First-principles data

| Crystal | System | Functional | Remark | Result |
|---|---|---|---|---|
| bare tetragonal SrTiO3(001), TiO2-ended | ordered monolayer of the sulfonic acid C6H6O3S (R-SO3H → RSO3* + H*, R = phenyl, H* on a surface anion), surface density 3.3 molecules per nm², 1 in each cell | rev-vdW-DF2 | this kind of calculation missed its lab check; such changes were mostly too negative | coating-induced vacuum level shift without band bending -1.07 eV |
| bare α-Al2O3(1-102) | ordered monolayer of the amine C8H19N (R-NH2 → RNH2*, R = octyl), 2.74 molecules per nm², 2 per cell | r2SCAN+rVV10 on rev-vdW-DF2 geometries | this kind of calculation missed its lab check; such changes were mostly too negative | coating-induced vacuum level shift without band bending -1.71 eV |
| bare wurtzite ZnO(10-10) | ordered monolayer of the carboxylic acid C7HF5O2 (R-COOH → RCOO* + H*, R = pentafluorophenyl, H* on a surface anion), 2.39 molecules per nm², 2 per cell | rev-vdW-DF2 | this kind of calculation missed its lab check; such changes were mostly too negative | coating-induced vacuum level shift without band bending -0.12 eV |
| pristine Rh(111) | ordered monolayer of the thiol C11H24OS (R-SH → RS* + ½ H2, R = 11-hydroxyundecyl), surface density 4.02 molecules per nm², 1 in each cell | rev-vdW-DF2 | this kind of calculation missed its lab check; such changes were mostly too negative | change in work function after coating (Δφ) -2.13 eV |
| pristine Pt(111) | ordered monolayer of the thiol C11H24OS (R-SH → RS* + ½ H2, R = 11-hydroxyundecyl), surface density 5 molecules per nm², 1 in each cell | optB88-vdW on rev-vdW-DF2 geometries | this kind of calculation missed its lab check; such changes were mostly too negative; noisy by about 0.05 eV | change in work function after coating (Δφ) -2.03 eV |
| pristine Ir(111) | ordered monolayer of the thiol C11H24S (R-SH → RS* + ½ H2, R = undecyl), surface density 3.93 molecules per nm², 1 in each cell | rev-vdW-DF2 | this kind of calculation missed its lab check; such changes were mostly too negative | change in work function after coating (Δφ) -1.96 eV |
| bare RuAl(110) | ordered monolayer of the amine C4H11N (R-NH2 → RNH2*, R = butyl), 3.99 molecules per nm², 1 per cell | BEEF-vdW on rev-vdW-DF2 geometries | this kind of calculation missed its lab check; r2SCAN+rVV10's magnetism here may be an artefact; such changes were mostly too negative | change in work function after coating (Δφ) -2.56 eV |
| pristine Nb(110) | ordered monolayer of the amine C4H11N (R-NH2 → RNH2*, R = butyl), surface density 5.21 molecules per nm², 2 in each cell | rev-vdW-DF2 | this kind of calculation missed its lab check; such changes were mostly too negative | change in work function after coating (Δφ) -2.79 eV |
| m-ZrO2(-111) (hydroxylated, 4.5 bridging OH per nm²) | ordered monolayer of the silanetriol C4H12O3Si (O-H* + R-Si(OH)3 → O-Si(OH)2R* + H2O, R = butyl), surface density 4.51 molecules per nm², 2 in each cell | r2SCAN+rVV10 on rev-vdW-DF2 geometries | this kind of calculation missed its lab check; such changes were mostly too negative; the silanes aren't cross-linked; includes a rearrangement of the surface | coating-induced vacuum level shift without band bending 0.02 eV |
| pristine Al(111) | ordered monolayer of the carboxylic acid C7HF5O2 (R-COOH → RCOO* + ½ H2, R = pentafluorophenyl), surface density 3.63 molecules per nm², 2 in each cell | optB88-vdW on rev-vdW-DF2 geometries | this kind of calculation missed its lab check; such changes were mostly too negative; noisy by about 0.05 eV; a thicker slab binds a little more weakly | change in work function after coating (Δφ) 0.20 eV |
| clean rutile SnO2(110) slab | ordered monolayer of the thiol C7H8S (R-SH → RS* + H*, R = benzyl, H* on a surface anion), surface density 4.66 molecules per nm², 2 in each cell | r2SCAN+rVV10 on rev-vdW-DF2 geometries | this kind of calculation missed its lab check; sensitive to the slab's thickness; such changes were mostly too negative; may be far off, as the layer closes the slab's gap | coating-induced vacuum level shift without band bending -2.40 eV |
| clean rutile TiO2(110) slab | ordered monolayer of the carboxylic acid C19H38O2 (R-COOH → RCOO* + H*, R = octadecyl, H* on a surface anion), surface density 5.23 molecules per nm², 2 in each cell | r2SCAN+rVV10 on rev-vdW-DF2 geometries | this kind of calculation missed its lab check; sensitive to the slab's thickness; such changes were mostly too negative; not every molecule is bonded to the surface; protons moved, so the layer isn't quite the equation's product | coating-induced vacuum level shift without band bending -2.14 eV |
| clean AlN(10-10) surface | ordered monolayer of the carboxylic acid C19H38O2 (R-COOH → RCOO* + H*, R = octadecyl, H* on a surface anion), surface density 4.32 molecules per nm², 2 in each cell | BEEF-vdW on rev-vdW-DF2 geometries | this kind of calculation missed its lab check; such changes were mostly too negative | coating-induced vacuum level shift without band bending -0.51 eV |
| clean GaN(10-10) surface | ordered monolayer of the carboxylic acid C13H23F3O2 (R-COOH → RCOO* + H*, R = 12,12,12-trifluorododecyl, H* on a surface anion), surface density 4.06 molecules per nm², 2 in each cell | optB88-vdW on rev-vdW-DF2 geometries | this kind of calculation missed its lab check; such changes were mostly too negative | coating-induced vacuum level shift without band bending 0.23 eV |
| pristine Au(111) | ordered monolayer of the phosphonic acid C7H9O3P (R-PO(OH)2 → RPO3H* + ½ H2, R = benzyl), surface density 4.58 molecules per nm², 2 in each cell | rev-vdW-DF2 | this kind of calculation missed its lab check; such changes were mostly too negative; without the herringbone reconstruction | change in work function after coating (Δφ) -0.29 eV |
| bare TiN(100) | ordered monolayer of the phosphonic acid C11H23O3P (R-PO(OH)2 → RPO3H* + ½ H2, R = undec-10-enyl), 3.2 molecules per nm², 2 per cell | BEEF-vdW on rev-vdW-DF2 geometries | this kind of calculation missed its lab check; such changes were mostly too negative | change in work function after coating (Δφ) 0.68 eV |